amorphous indium gallium oxide with an atomic In:Ga ratio of 1:2, O atom (bonded to 2 In and 2 Ga; 3.26 Å from the defect) at an O vacancy holding one H (charge +1; as H on metal; the missing O was bonded to 1 In and 2 Ga; nearest metals Ga at 1.7 Å, In at 2.2 Å, Ga at 2.4 Å, In at 3.2 Å and Ga at 3.6 Å) by LAK on r2SCAN geometries (remark: such values missed their lab check; a learned potential made the glass) → NQCC C_Q for ¹⁷O 3.02 MHz
amorphous gallium zinc oxide with an atomic Ga:Zn ratio of 2:1, O atom (bonded to 2 Ga and 1 Zn; 3.00 Å from the defect) at an O vacancy (charge 0; the missing O was bonded to 3 Ga; nearest metals Ga at 1.4 Å, Ga at 2.2 Å, Ga at 2.8 Å, Zn at 3.3 Å and Ga at 3.3 Å) by HSE06 on r2SCAN geometries (remark: such values missed their lab check; a learned potential made the glass) → NQCC C_Q for ¹⁷O 3.86 MHz
amorphous oxide with a metal composition of In:Ga:Zn = 3:1:1, O atom (bonded to 4 In; 3.45 Å from the defect) at an O vacancy (charge 0; the missing O was bonded to 2 In and 2 Zn; nearest metals Zn at 1.4 Å, Zn at 1.5 Å, In at 2.4 Å, In at 2.6 Å and Zn at 3.6 Å) by HSE06 on r2SCAN geometries (remark: such values missed their lab check; a learned potential made the glass) → NQCC C_Q for ¹⁷O 3.91 MHz
amorphous oxide with a metal composition of In:Ga:Zn = 2:3:1, O atom (bonded to 3 In and 1 Zn; 3.58 Å from the defect) at an O vacancy holding one H (charge -1; as H on metal; the missing O was bonded to 1 In, 1 Ga and 1 Zn; nearest metals In at 1.8 Å, Zn at 2.1 Å, Ga at 2.3 Å, In at 3.2 Å and In at 3.3 Å) by LAK on r2SCAN geometries (remark: such values missed their lab check; a learned potential made the glass; it may ionize in a larger cell; metals trap two of the electrons, and in HSE06 such forms are almost never as stable as charge +1; includes a lasting rearrangement of the glass) → NQCC C_Q for ¹⁷O -1.94 MHz
amorphous oxide with a metal composition of In:Ga:Zn = 2:1:3, O atom (bonded to 2 In and 1 Ga; 2.82 Å from the defect) at an O vacancy holding two H (charge 0; as two H on metals; the missing O was bonded to 2 In and 2 Zn; nearest metals In at 2.2 Å, In at 2.2 Å, Zn at 2.4 Å, Zn at 3.1 Å and Zn at 3.1 Å) by r²SCAN (remark: such values missed their lab check; a learned potential made the glass) → NQCC C_Q for ¹⁷O 3.77 MHz, quadrupolar asymmetry 0.40
amorphous In-Ga-Zn oxide (In:Ga:Zn = 3:2:1), O atom (bonded to 3 In and 1 Ga; 2.91 Å from the defect) at an O vacancy (charge 0; the missing O was bonded to 3 In and 1 Ga; nearest metals Ga at 1.6 Å, In at 2.0 Å, In at 2.6 Å, In at 2.6 Å and In at 3.6 Å) by r²SCAN (remark: such values missed their lab check; a learned potential made the glass) → NQCC C_Q for ¹⁷O 1.53 MHz, quadrupolar asymmetry 0.52
amorphous In-Zn oxide (In:Zn = 2:1), O atom (bonded to 1 In and 2 Zn; 3.65 Å from the defect) at an O vacancy with one H 3.8 Å away (charge -1; as H on metal; the missing O was bonded to 3 In and 1 Zn; the metals nearest to the vacant site are Zn at 1.8 Å, In at 1.8 Å, In at 2.2 Å, Zn at 2.9 Å and In at 3.2 Å) by LAK on r2SCAN geometries (remark: such values missed their lab check; a learned potential made the glass; it may ionize in a larger cell; metals trap two of the electrons, and in HSE06 such forms are almost never as stable as charge +1) → NQCC C_Q for ¹⁷O 3.56 MHz
amorphous gallium zinc oxide with an atomic Ga:Zn ratio of 1:5, O atom (bonded to 4 Zn; 2.69 Å from the defect) at an O vacancy with one H 2.1 Å away (charge -1; as H on metal; the missing O was bonded to 1 Ga and 2 Zn; the metals nearest to the vacant site are Ga at 1.4 Å, Zn at 1.7 Å, Zn at 1.7 Å, Zn at 2.9 Å and Ga at 3.2 Å) by r²SCAN (remark: such values missed their lab check; a learned potential made the glass; metals trap two of the electrons, and in HSE06 such forms are almost never as stable as charge +1; the sign means little, as η is near 1) → NQCC C_Q for ¹⁷O -1.73 MHz, quadrupolar asymmetry 0.97
amorphous gallium zinc oxide with an atomic Ga:Zn ratio of 5:1, O atom (bonded to 3 Ga at 1.83 to 1.91 Å), quenched, defect-free, sample ID 5 by HSE06 on r2SCAN geometries (remark: such values missed their lab check; a learned potential made the glass) → NQCC C_Q for ¹⁷O 5.72 MHz
amorphous oxide with a metal composition of In:Ga:Zn = 1:4:1, O atom (bonded to 3 Ga; 3.12 Å from the defect) at an O vacancy (charge 0; the missing O was bonded to 1 In and 3 Ga; nearest metals Ga at 1.5 Å, Ga at 2.0 Å, Ga at 2.4 Å, In at 2.5 Å and Ga at 3.2 Å) by r²SCAN (remark: such values missed their lab check; a learned potential made the glass) → NQCC C_Q for ¹⁷O 4.66 MHz, quadrupolar asymmetry 0.35
amorphous oxide with a metal composition of In:Ga:Zn = 3:1:2, O atom (bonded to 1 In, 1 Ga and 1 Zn; to 2 In, 1 Ga and 1 Zn without the defect; 3.42 Å from the defect) at an O vacancy with one H 2.1 Å away (charge -1; as H on metal; the missing O was bonded to 3 In; the metals nearest to the vacant site are In at 1.8 Å, In at 2.1 Å, In at 2.5 Å, In at 3.7 Å and In at 3.7 Å) by HSE06 on r2SCAN geometries (remark: such values missed their lab check; a learned potential made the glass; the structure isn't a minimum in HSE06; it may ionize in a larger cell; metals trap two of the electrons, and in HSE06 such forms are almost never as stable as charge +1; the sign means little, as η is near 1) → NQCC C_Q for ¹⁷O -4.46 MHz
amorphous indium zinc oxide with an atomic In:Zn ratio of 1:3, O atom (bonded to 2 In and 2 Zn; 2.99 Å from the defect) at an O vacancy (charge +2; the missing O was bonded to 1 In and 3 Zn; nearest metals Zn at 2.2 Å, Zn at 2.4 Å, Zn at 2.4 Å, In at 2.6 Å and Zn at 3.1 Å) by r²SCAN (remark: such values missed their lab check; a learned potential made the glass) → NQCC C_Q for ¹⁷O -2.85 MHz, quadrupolar asymmetry 0.25